Computed values

Calculations on a (110)-oriented Fe5GaAl4 surface [#123] (8.1 Å film) with HSE06 yield a net magnetic moment μ of 1.20 μ_B/atom.
With r2SCAN, we obtain for the Ga_Pt defect in PtPd2Al [#140] (1 in 8) a substitutional energy of -0.62 eV.